Crystal; Functional; Remark; Result
Re on W's site beside O on Se's site in free-standing monolayer 2H-WSe2; HSE06; "a hybrid suits the metal reservoir poorly; not checked against measurements"; formation energy when neutral (from hcp Re, O2 gas, bcc W and solid Se) 0.27 eV
Ge_In in free-standing monolayer InSe; rev-vdW-DF2; "a lower bound, as the guest's own compounds aren't counted; not checked against measurements"; "E^f(q = 0) at the In-rich limit, Ge chemical potential set by bulk Ge in the diamond structure 1.27 eV; E^f(q = 0) at the Se-rich limit, Ge chemical potential set by bulk Ge in the diamond structure 0.38 eV"
free-standing 1T-ZrS2 monolayer with Br at the S site; HSE06; "depends on the cell's size; not checked against measurements"; neutral-defect formation energy with μ_Br from solid Br and μ_S from α-S 0.31 eV
an adatom of Mo on free-standing monolayer 2H-MoS2; rev-vdW-DF2; "the same atoms are lower as another defect; not checked against measurements"; "formation energy for charge state q = 0, with μ_Mo from body-centered cubic Mo 5.03 eV; E_form of the neutral defect, Mo-rich 5.03 eV; E_form of the neutral defect, S-rich 7.70 eV"
Nb_Mo defect in a free-standing 2H-MoSe2 monolayer; HSE06; "a lower bound, as the guest's own compounds aren't counted; not checked against measurements"; "formation energy of the neutral defect under Mo-rich conditions, with μ_Nb referenced to bcc Nb -0.47 eV; formation energy of the neutral defect under Se-rich conditions, with μ_Nb referenced to bcc Nb -2.78 eV"
O2 substituting for N in freestanding monolayer h-BN; r²SCAN+rVV10; not checked against measurements; formation energy when neutral (from O2 gas and N2 gas) -1.45 eV
an adatom of Sb on free-standing monolayer GaS; r²SCAN+rVV10; not checked against measurements; neutral-state formation energy with the Sb chemical potential set to elemental solid Sb 2.61 eV
free-standing 1T-HfS2 monolayer with Bi at the S site; r²SCAN+rVV10; "a lower bound, as the guest's own compounds aren't counted; not checked against measurements"; "uncharged-defect formation energy (Hf-rich, μ_Bi from solid Bi) 1.10 eV; uncharged-defect formation energy (S-rich, μ_Bi from solid Bi) 3.71 eV"
Cr_W defect in a free-standing 2H-WS2 monolayer; HSE06; "a hybrid suits the metal reservoir poorly; not checked against measurements"; E_f(q=0), references bcc Cr and bcc W 1.64 eV
N2 on Te's site in free-standing monolayer 2H-MoTe2; HSE06; not checked against measurements; zero-charge defect formation energy, reservoirs N2 gas and elemental solid Te 3.04 eV
Y atom adsorbed on the surface of a freestanding 1T-SnS2 monolayer; r²SCAN+rVV10; "depends on the cell's size; not checked against measurements"; neutral formation energy referenced to hcp Y -1.75 eV
Ni on Se's site in free-standing monolayer 1T-PtSe2; rev-vdW-DF2; "depends on the cell's size; a lower bound, as the guest's own compounds aren't counted; not checked against measurements"; "E_f (q = 0, Pt-rich, μ_Ni = μ(fcc Ni)) 1.51 eV; E_f (q = 0, Se-rich, μ_Ni = μ(fcc Ni)) 1.95 eV"
O2 on P's site in free-standing monolayer phosphorene; r²SCAN+rVV10; not checked against measurements; "formation energy when neutral (from O2 gas and black P) -3.71 eV; formation energy when neutral (with P from the monolayer itself and the rest from the elements) -3.61 eV"
F_O in free-standing monolayer SnO; rev-vdW-DF2; not checked against measurements; formation energy when neutral (from F2 gas and O2 gas) 0.29 eV
O on an outer site of S in free-standing monolayer TiS3; r²SCAN+rVV10; "a lower bound, as the guest's own compounds aren't counted; not checked against measurements"; "E^f(q = 0) at the Ti-rich limit, O chemical potential set by gaseous O2 -2.81 eV; E^f(q = 0) at the S-rich limit, O chemical potential set by gaseous O2 -1.32 eV"
Zr-on-N defect in suspended monolayer β-ZrNCl; r²SCAN+rVV10; "depends on the cell's size; the same atoms are lower as another defect; not checked against measurements"; formation energy when neutral (from hcp Zr and N2 gas) 8.11 eV
F replacing one Se atom in an isolated Janus MoSSe monolayer of 2H type; HSE06; not checked against measurements; zero-charge defect formation energy, reservoirs F2 gas and elemental solid Se -0.71 eV